According to PBEsol, the (100) surface of MgIrGe [P4/nmm] (12.2 Å film) has a surface energy of 1.43 J/m2.